First-principles data

At the PBEsol level, Ta<sub>2</sub>Nb<sub>3</sub>Au (Cmmm) shows a density of states N(E) averaged over approximately E<sub>F</sub> ± 0.2 eV of 0.948 states/eV per atom, a G<sub>H</sub> of 67.10 GPa, an isotropic Young's modulus in the Voigt–Reuss–Hill (VRH) scheme of 181.1 GPa, a ν<sub>H</sub> of 0.349, a polycrystalline P-wave velocity of 4.661 km s⁻¹ and an aggregate shear-wave velocity V<sub>S</sub> of 2.243 km s⁻¹.
At the optPBE-vdW level, Pt<sub>4</sub>In<sub>3</sub>Sn (Fmmm) (in the Pt<sub>4</sub>In<sub>3</sub>Ga lattice) shows a density of states N(E) averaged over approximately E<sub>F</sub> ± 0.2 eV of 0.394 states/eV per atom.
According to HSE06, A15 Cr<sub>3</sub>Rh (+4.5% shear deformation between [110] and [001]) has a density of states N(E) averaged over approximately E<sub>F</sub> ± 0.2 eV of 0.838 states/eV per atom, an energy difference ΔE with respect to the unstrained lattice of 4.060 meV/atom and a shear component of the stress tensor of 2.410 GPa.
At the LDA level, MnCo<sub>4</sub>Pd (P3m1) shows a density of states N(E) averaged over approximately E<sub>F</sub> ± 0.2 eV of 1.143 states/eV per atom, a spin polarization near the Fermi level of -13.68 % and a maximum site-projected spin moment of 1.714 Bohr magnetons.
At the r²SCAN level, TiSnS<sub>2</sub>Se<sub>2</sub> (C2/m) ((100) in-plane biaxial strain of -0.8%) shows a density of states N(E) averaged over approximately E<sub>F</sub> ± 0.2 eV of 0.167 states/eV per atom.
At the PBEsol level, Al<sub>3</sub>As<sub>2</sub>Sb (Immm) shows a density of states N(E) averaged over approximately E<sub>F</sub> ± 0.2 eV of 0.332 states/eV per atom, a G<sub>H</sub> of 35.80 GPa, an isotropic Young's modulus in the Voigt–Reuss–Hill (VRH) scheme of 93.38 GPa, a ν<sub>H</sub> of 0.304, a polycrystalline P-wave velocity of 5.071 km s⁻¹ and an aggregate shear-wave velocity V<sub>S</sub> of 2.691 km s⁻¹.
At the PBEsol level, La<sub>2</sub>Pd<sub>4</sub>Pt<sub>2</sub>Al (C2/m) (+1.2% uniaxial strain parallel to [001]) shows a density of states N(E) averaged over approximately E<sub>F</sub> ± 0.2 eV of 0.365 states/eV per atom, an energy difference ΔE with respect to the unstrained lattice of 0.934 meV/atom and an axial stress under uniaxial loading (tensile positive) of 1.343 GPa.
According to vdW-DF2, FeSi (P21/c) (+1.6% uniaxial strain along [100], other dimensions held) has a density of states N(E) averaged over approximately E<sub>F</sub> ± 0.2 eV of 0.915 states/eV per atom, a spin polarization near the Fermi level of -46.76 %, a maximum site-projected spin moment of 0.945 Bohr magnetons, an energy difference ΔE with respect to the unstrained lattice of 2.915 meV/atom and an axial stress under uniaxial loading (tensile positive) of 4.885 GPa.